We ran r2SCAN meta-GGA on PtSn2Zn(10-10) in P-3m1, no. 164 (film 15.2 angstroms in thickness) and found that its work function is 4.41 eV.
We ran DFT (PBEsol) on GePt2Si(100) in Pmn21, no. 31 (film 5.4 angstroms in thickness) and found that its work function is 4.83 eV.
When a film with its surfaces parallel to the (11-20) planes of tantalum(III) nitride (TaN) (thickness of about 7 Å, with substitution of the outermost Ta by W) is calculated with r2SCAN meta-GGA, the work function is 4.90 eV.
When HfPdSi(001) in Pnma, no. 62 (film 3.8 angstroms in thickness) is calculated with DFT (PBE), the work function is 3.56 eV.
We ran AM05 on the (10-10) surface of TiMoN2 in P-3m1 (9.8 Å film) and found that its work function is 3.88 eV.
When Si2Th3(101) in P4/mbm, no. 127 (film 7.3 angstroms in thickness) is calculated with r2SCAN meta-GGA, the work function is 3.17 eV.
When Ag2As2Ba(100) in I4/mmm, no. 139 (film 4.5 angstroms in thickness) is calculated with DFT (PBEsol) (remark: doubtful), the work function is 2.99 eV.
We ran rev-vdW-DF2 on a nanosheet of HgPbTe2 in P3m1, no. 156 (N = 2 layers) and found that its work function is 5.36 eV.
We ran DFT (PBE) on a film with its surfaces parallel to the (110) planes of AuPt (film thickness ~12 Å, {100}-oriented with respect to the parent cubic axes, Hg in place of the outermost Au) and found that its work function is 4.95 eV.
When a film with its surfaces parallel to the (100) planes of Co2IrNi (~10 Å slab cut parallel to {100} of the tetragonal parent structure, with Rh occupying the outermost Co sites) is calculated with RPBE, the work function is 4.36 eV.
When a nanosheet of carbon (C) (at an in-plane biaxial strain of +2%) is calculated with DFT-LDA (remark: doubtful), the work function is 4.69 eV.
When AuSn2(111) in Fm-3m, no. 225 (film 7.7 angstroms in thickness) is calculated with revPBE, the work function is 3.92 eV.